Calculations on a vacancy–lanthanum defect pair (V_O–La_Zr) in monoclinic ZrO₂ (in its lowest form at each charge) with DFT-HSE06 (remark: not checked against measurements) yield a relaxation volume (charge -1, Fermi level at the valence band top) of 9.1 Å³, a relaxation volume (charge -1, Fermi level at the conduction band bottom) of 9.6 Å³, a slope of the formation energy with tensile biaxial strain in the (001) plane (charge -1, Fermi level at the valence band top) of -193 meV/% and a slope of the formation energy with tensile strain under uniaxial stress along [100] (charge -1, Fermi level at the valence band top) of -75 meV/%.
With DFT-PBEsol, we obtain for the band of the C-H stretch of CH3 bonded to two Si (the highest in wavenumber of 3 such; one mode per cell) at the reacting site after the step SiMe3(NMe2) → SiMe3* + NMe2* on bare β-Si3N4(0001) (1.5 nm² cell) (remark: the product may have lower forms) a mean length of the stretching bonds of 1.098 Å.
Calculations on an H atom (of a hydroxyl; nearest O at 0.991 and 1.72 Å; its O has In at 2.10 Å (which has 6 O), In at 2.11 Å (5 O), In at 2.25 Å (6 O)) at interstitial H (charge +1; as a hydroxyl; nearest metals In at 2.3 Å, In at 2.6 Å, In at 2.7 Å, In at 2.9 Å and In at 3.3 Å) in a-In–Ga–Zn–O with cation ratio In:Ga:Zn = 3:1:1 with LAK on r²SCAN geometries (remark: such values missed their lab check, which had only other elements; a learned potential made the glass; includes a lasting rearrangement of the glass) yield a quadrupole coupling C_Q of ²H of 0.214 MHz and a field-gradient asymmetry η of 0.08.
With DFT-r2SCAN, we obtain for gold replacing silicon (Au_Si) in hexagonal Ti₃SiC₂ (space group P6₃/mmc) (remark: not checked against measurements) a solution energy (against bulk Au and bulk Si) of 0.76 eV.
Calculations on the recoil ejection of Cu from the surface of pristine Cu(111) after an uptake of 27.3 H atoms nm⁻² (kick along the outward normal to the Cu atom, which has 9 Cu-Cu and 4 Cu-H bonds to the surface and lies 0.98 Å below the highest atom, 0.66 nm² cell at 0 K, one trajectory after a recoil of 6.027 eV, the departing fragment being the kicked atoms with any ligands that hung on them, less any that have broken away) with r²SCAN molecular dynamics (remark: may be off, as the trajectory didn't conserve energy well) yield a magnetic moment within the departing fragment's atomic spheres (at 13.58 fs) of 0.00 μB, a magnetic moment within the departing fragment's atomic spheres (at 24.33 fs) of 0.00 μB, a magnetic moment within the departing fragment's atomic spheres (at 37.48 fs) of 0.00 μB, a magnetic moment within the departing fragment's atomic spheres (at 50.68 fs) of 0.00 μB, a magnetic moment within the departing fragment's atomic spheres (at 66.08 fs) of 0.00 μB and a magnetic moment within the departing fragment's atomic spheres (at 83.69 fs) of 0.00 μB.
With rev-vdW-DF2//r²SCAN+rVV10, we obtain for pyridine adsorbed on chlorinated α-Al2O3(0001), with 5.1 terminal Cl and 5.1 bridging OH per nm² (coverage 0.73 per nm², intact) (remark: not checked against measurements; at best metastable, as a reacted form is lower in r2SCAN+rVV10) an adsorption energy (negative if bound) of -1.04 eV.
With B2GP-PLYP-D3(BJ)//ωB97X-D3(BJ), we obtain for the gas-phase dissociation Co(CO)(NO)(NMe3) → Co(CO)(NMe3) + NO (remark: not checked against measurements; spin-contaminated; an electronic state is unsure) a bond dissociation energy at 0 K of 1.52 eV.
Calculations on the aqueous cleavage of the Si-N bond of Si(NH2)2(OH)-NHSiH3 (a cluster model of silicon nitride) by OH⁻ (4 further explicit waters, etchant at 1 mol/L, associative path) with LC-ωPBE-D3(BJ)/SMD//B3LYP-D4 (remark: this method missed its lab check; in ωB97M-V/SMD it lies below a neighboring minimum, so is no barrier from that side) yield a Gibbs energy of the third transition state relative to the separated reactants (H transfer, 25 °C) of 43.3 kJ/mol, a Gibbs energy of the fourth transition state relative to the separated reactants (H transfer, 25 °C) of 39.6 kJ/mol and a Gibbs energy of the fifth transition state relative to the separated reactants (H transfer, 25 °C) of 24.8 kJ/mol.
Calculations on a hydrogen–zirconium defect pair (Hᵢ–Zr_Y) in bixbyite Y₂O₃ (charge 0, on the Y site with 6 O at 2.28 Å, atom: O with 1 Zr at 2.15 Å and 3 Y at 2.30 to 2.39 Å, 2.1 Å from the defect) with r²SCAN ΔSCF (remark: such values missed their lab check) yield a core-level O 1s binding-energy shift (relative to the perfect crystal) of 0.31 eV, an initial-state part of the O 1s shift (relative to the perfect crystal) of 0.38 eV and a final-state (screening) part of the O 1s shift (relative to the perfect crystal) of -0.07 eV.
With DFT-PBEsol, we obtain for t-phase ZrO₂ (P42/nmc) with 6.25% Sr (cation-site basis) and 3.12% compensating O vacancies (O-site basis) (clamped to the polar phase's (111) plane at +2% biaxial strain, in its own lowest orientation, one quasi-random Zr30Sr2O62 cell) (remark: not checked against measurements; the tetragonal cell has distorted in this method) a shortest edge of the pseudocubic cell of 5.130 Å and a longest edge of the pseudocubic cell of 5.240 Å.
With r²SCAN on r²SCAN+rVV10 geometries, we obtain for a surface Si atom (bonded to 2 Si, and to O and Cl of the adsorbate; 0.6 Å above the adsorbate-free surface's top heavy atom) beside reacted SOCl2 (split into ClOS (on Si) and Cl (on Si)) on H/Si(111) (1 ML, one H on each top Si) (coverage 0.87 per nm²) (remark: other products may be lower) a Bader charge of Si (ground state) of 1.27 e and a Bader charge of Si (with the core hole, counting its charge) of 0.58 e.
With harmonic transition-state theory on rev-vdW-DF2, we obtain for the Ni(NO)* → Ni* + NO* step on aluminum-terminated Ni₂Al₃(101̄1) (remark: this method missed its lab check on barriers; a ligand is bound by another atom than usual) a log10 of the forward rate constant in s⁻¹ (200 °C) of 10.3, a log10 of the forward rate constant in s⁻¹ (300 °C) of 10.7 and a log10 of the forward rate constant in s⁻¹ (400 °C) of 11.0.
Calculations on the band of the Mo-O stretch of O bonded to Mo and Ru (one mode per cell) at the reacting site after the step MoO2Cl* → MoO2* + Cl* (earlier: MoO2Cl2 dissociates at its bond to Cl) on bare Ru(0001) (1.0 nm² cell) with DFT-PBEsol (remark: the product may have lower forms) yield a mean length of the stretching bonds of 1.807 Å.
With r²SCAN molecular dynamics, we obtain for one impact of a neutral 50 eV Ar atom on Mo(110), with half a layer of O in threefold hollows (2×1) (incident along the normal, aimed at a point 0.1 Å from the middle of the widest gap between the top atoms, on a line that passes 1.57 Å from Mo 0.1 Å below the top and 1.60 Å from Mo 0.1 Å below the top, slab at 0 K, depths below the host's highest atom, negative above it) (remark: one trajectory, not a mean) a kinetic energy of the projectile (at 28.3 fs) of 21.46 eV, a kinetic energy of the projectile (at 34.9 fs) of 16.76 eV, a kinetic energy of the projectile (at 39.4 fs) of 2.28 eV, a kinetic energy of the projectile (at 51.9 fs) of 4.65 eV, a kinetic energy of the projectile (at 76.1 fs) of 6.39 eV and a kinetic energy of the projectile (at 110 fs) of 7.24 eV.
With DFT-HSE06, we obtain for the silver interstitial (Agᵢ) in HfZrO₄ (space group Cmmm) (remark: a further charge may be stable; a lower state may be missing; the carriers may be the host's own; this method missed its lab check) a highest stable charge of 3 e and a lowest stable charge of -1 e.
With ωB97M-V/SMD//B3LYP-D4 with no outer waters, we obtain for the aqueous equilibrium [TeO(C2H3O2)(OH)4]⁻ + C2H4O2 ⇌ [TeO(C2H3O2)2(OH)3]⁻ + H2O (ligand, in any protonation state: acetate) (remark: not checked against measurements, and ωB97M-V/SMD's mean absolute error on binding constants is 9.3 log units) a log10 of the equilibrium constant at 25 °C of -3.4 and a standard Gibbs energy of reaction at 25 °C of 19.6 kJ/mol.